Simulation summary

With DFT-r2SCAN, we obtain for Mg6InBi (space group P4/mmm) an In 5s orbital occupancy per atom of 1.7, a normalized first moment of the occupied In 5s projected density of states about E_F of -5.70 eV, an In 5p orbital occupancy per atom of 3.7, a normalized first moment of the occupied In 5p projected density of states about E_F of -2.49 eV, a Bi 6s orbital occupancy per atom of 1.9 and a normalized first moment of the occupied Bi 6s projected density of states about E_F of -11.48 eV.
With DFT-r2SCAN, we obtain for NdRu3B2 (space group #191) a Nd 5d orbital occupancy per atom of 2.1, a normalized first moment of the occupied Nd 5d projected density of states about E_F of -2.44 eV, a Ru 4d orbital occupancy per atom of 7.2, a normalized first moment of the occupied Ru 4d projected density of states about E_F of -2.50 eV, a B 2p orbital occupancy per atom of 2.3 and a normalized first moment of the occupied B 2p projected density of states about E_F of -3.72 eV.
With DFT-r2SCAN, we obtain for Sc2Ni3Ga (space group #194) a Sc 3d orbital occupancy per atom of 1.9, a normalized first moment of the occupied Sc 3d projected density of states about E_F of -2.19 eV, a Ni 3d orbital occupancy per atom of 8.8, a normalized first moment of the occupied Ni 3d projected density of states about E_F of -2.12 eV, a Ga 4s orbital occupancy per atom of 1.3 and a normalized first moment of the occupied Ga 4s projected density of states about E_F of -7.32 eV.
Calculations on SnTa2O6 (space group #12) with DFT-r2SCAN yield an O 2p orbital occupancy per atom of 4.9 and a normalized first moment of the occupied O 2p projected density of states about the VBM of -4.14 eV.
With DFT-r2SCAN, we obtain for VRhPd (space group #107) a V 3d orbital occupancy per atom of 3.8, a normalized first moment of the occupied V 3d projected density of states about E_F of -2.24 eV, a Rh 4d orbital occupancy per atom of 8.3, a normalized first moment of the occupied Rh 4d projected density of states about E_F of -2.96 eV, a Pd 4d orbital occupancy per atom of 9.2 and a normalized first moment of the occupied Pd 4d projected density of states about E_F of -3.46 eV.
With DFT-r2SCAN, we obtain for MgHf2Ag (space group #99) a Hf 5d orbital occupancy per atom of 3.1, a normalized first moment of the occupied Hf 5d projected density of states about E_F of -1.79 eV, an Ag 4d orbital occupancy per atom of 9.8 and a normalized first moment of the occupied Ag 4d projected density of states about E_F of -5.46 eV.
Calculations on Nb4ZnC2As (space group #187) with DFT-r2SCAN yield a Nb 4d orbital occupancy per atom of 4.2, a normalized first moment of the occupied Nb 4d projected density of states about E_F of -3.31 eV, a Zn 3d orbital occupancy per atom of 9.9, a normalized first moment of the occupied Zn 3d projected density of states about E_F of -7.02 eV, a C 2p orbital occupancy per atom of 3.2 and a normalized first moment of the occupied C 2p projected density of states about E_F of -4.64 eV.
With r2SCAN+rVV10, we obtain for LiPaSnSe4 (space group #74) a Pa 6d orbital occupancy per atom of 2.7, a Pa 5f orbital occupancy per atom of 1.6, a normalized first moment of the occupied Pa 5f projected density of states about the VBM of -1.74 eV, a Sn 5s orbital occupancy per atom of 1.9, a normalized first moment of the occupied Sn 5s projected density of states about the VBM of -5.19 eV and a Sn 5p orbital occupancy per atom of 1.7.
Calculations on Sc3ZrCo4 (space group #123) with DFT-r2SCAN yield a Sc 3d orbital occupancy per atom of 2.0, a normalized first moment of the occupied Sc 3d projected density of states about E_F of -1.77 eV, a Zr 4d orbital occupancy per atom of 3.3, a normalized first moment of the occupied Zr 4d projected density of states about E_F of -2.21 eV, a Co 3d orbital occupancy per atom of 7.9 and a normalized first moment of the occupied Co 3d projected density of states about E_F of -1.80 eV.
Calculations on Cs2Sr3I8 (space group C2/m) with r2SCAN+rVV10 yield a Cs 5p orbital occupancy per atom of 6.0, a normalized first moment of the occupied Cs 5p projected density of states about the VBM of -6.98 eV, an I 5p orbital occupancy per atom of 5.8 and a normalized first moment of the occupied I 5p projected density of states about the VBM of -0.82 eV.
Calculations on Bi2O2S (space group #164) with DFT-r2SCAN yield a Bi 6s orbital occupancy per atom of 1.9, a normalized first moment of the occupied Bi 6s projected density of states about the VBM of -8.94 eV, a Bi 6p orbital occupancy per atom of 1.5, a normalized first moment of the occupied Bi 6p projected density of states about the VBM of -3.82 eV, an O 2p orbital occupancy per atom of 5.0 and a normalized first moment of the occupied O 2p projected density of states about the VBM of -3.06 eV.
Calculations on Zr2Pd (space group #140) with DFT-r2SCAN yield a Zr 4d orbital occupancy per atom of 3.0, a normalized first moment of the occupied Zr 4d projected density of states about E_F of -1.45 eV, a Pd 4d orbital occupancy per atom of 9.1 and a normalized first moment of the occupied Pd 4d projected density of states about E_F of -4.00 eV.